Cu₂AlGaS₄ (#82), ε_biax = -3% in the (001) plane, all other strains zero by DFT (PBE) → average nearest-neighbor distance ⟨dNN⟩ 2.257 Å, minimum distance from Ga to its nearest neighbors 2.280 Å, largest Ga–ligand distance in the first coordination shell 2.280 Å
Sn₃CdO₄ (#8), at the lattice parameters of Sn₃GeO₄ by rev-vdW-DF2 → average nearest-neighbor distance ⟨dNN⟩ 2.180 Å, mean distance d_avg of the 2 nearest atoms from the Cd site 2.297 Å
Zr₂VRu₃Si₃ (#38), +5.4% [100]/[010] shear strain by DFT (PBE) → average nearest-neighbor distance ⟨dNN⟩ 2.503 Å, minimum distance from V to its nearest neighbors 2.506 Å, largest V–ligand distance in the first coordination shell 3.062 Å
AgO₂ (#63), at the lattice parameters of CuO₂ by PBE+D3(BJ) → average nearest-neighbor distance ⟨dNN⟩ 1.998 Å, mean distance d_avg of the 4 nearest atoms from the Ag site 2.004 Å
ReMoS4, sheet by DFT (PBEsol) → average nearest-neighbor distance ⟨dNN⟩ 2.377 Å, thickness excluding van der Waals radii 3.293 Å, lattice constant a 3.082 Å, unit-cell edge length b 5.456 Å, mean distance d_avg of the 6 nearest atoms from the Re site 2.383 Å
ScLuAl₂O₆ (#164), +1.5% [0001]/[1-100] shear strain by DFT (PBE) → average nearest-neighbor distance ⟨dNN⟩ 1.930 Å, minimum distance from Sc to its nearest neighbors 2.138 Å, largest Sc–ligand distance in the first coordination shell 2.153 Å
PbLaTi₂O₆ (#155), at the lattice parameters of PbLaFe₂O₆ by DFT (PBEsol) → average nearest-neighbor distance ⟨dNN⟩ 2.031 Å, mean distance d_avg of the 6 nearest atoms from the Ti site 1.923 Å
cubic potassium hexafluoromanganate, at the lattice parameters of Rb₂MnF₆ by DFT (PBEsol) → average nearest-neighbor distance ⟨dNN⟩ 2.086 Å, mean distance d_avg of the 12 nearest atoms from the K site 3.007 Å
Mn₃PtN (#115), ε_biax = -3.6% in the (001) plane, all other strains zero by DFT (PBEsol) → average nearest-neighbor distance ⟨dNN⟩ 2.013 Å, minimum distance from N to its nearest neighbors 1.860 Å, largest N–ligand distance in the first coordination shell 1.907 Å
TlSe-type TlInTe2 (I4/mcm), +2% biaxial strain in the (110) plane, other dimensions held by DFT-LDA → average nearest-neighbor distance ⟨dNN⟩ 2.993 Å, minimum distance from Te to its nearest neighbors 2.814 Å, largest Te–ligand distance in the first coordination shell 2.818 Å
zincblende indium(III) phosphide, ε = +2.4% along [001], all other strain components zero by DFT (PBEsol) → average nearest-neighbor distance ⟨dNN⟩ 2.567 Å, minimum distance from P to its nearest neighbors 2.567 Å, largest P–ligand distance in the first coordination shell 2.567 Å
Cs₂LiBiBr₆ (#225), ε = +1% along [111], all other strain components zero by DFT (PBEsol) → average nearest-neighbor distance ⟨dNN⟩ 2.961 Å, minimum distance from Cs to its nearest neighbors 3.909 Å, largest Cs–ligand distance in the first coordination shell 3.938 Å
GeHfO4 (P21), on the lattice of GeTiO4 by DFT (PBEsol) → average nearest-neighbor distance ⟨dNN⟩ 1.806 Å, mean distance d_avg of the 4 nearest atoms from the Hf site 1.935 Å
tin monotelluride (#225), at the lattice parameters of GeTe by DFT (PBEsol) → average nearest-neighbor distance ⟨dNN⟩ 2.953 Å, mean distance d_avg of the 6 nearest atoms from the Sn site 2.953 Å
Ge₃ZrO₈ (#115), at the lattice parameters of Hf₃ZrO₈ by r2SCAN meta-GGA → average nearest-neighbor distance ⟨dNN⟩ 1.964 Å, mean distance d_avg of the 4 nearest atoms from the Ge site 1.951 Å
Hf2GeO6 (P-3m1), on the lattice of Hf2SnO6 by DFT (PBEsol) → average nearest-neighbor distance ⟨dNN⟩ 2.156 Å, mean distance d_avg of the 8 nearest atoms from the Ge site 2.142 Å